When a shorted capacitor of polar (Pca21) Hf0.5Zr0.5O2 (001) between Ti-ended TiN(111) electrodes (8 cation planes thick, ordered alloy, rock-salt TiN strained to fit the film, abrupt single-domain model, polarization counted from cubic fluorite, with Mo in place of the metal of the electrode's first plane at its top interface, polarized toward the top interface, at the interface that the polarization points away from) is calculated with r2SCAN+rVV10 (remark: not checked against measurements), the N_contacts/A for Hf(film)–Ti(electrode) is 13.9 per nm², the shortest distance from a film hafnium atom to an electrode titanium atom is 2.96 angstrom and the mean contact distance d(Hf_film–Ti_electrode) is 3.48 angstrom.